First-principles data

tetragonal TlI3 (space group I4/mmm) / vdW-DF / calculated VBM–CBM gap 0.00 eV
Ta3Se4S2, nanosheet, constrained to the Pt3Se4S2 lattice / SCAN / vacuum work function 5.36 eV
orthorhombic LiInOTe (space group Pmm2) / DFT-PBEsol / volume 21.3 Å3/atom
tetragonal Ca2TiZrO6 (space group P4/mmm) / SevenNet-0 (machine-learned potential) / heat of formation -3.09 eV atom⁻¹